Calculated properties

1. ordered CdSe₀.₅Te₀.₅ (P4̄m2, no. 115): HSE theoretical bandgap 1.2 eV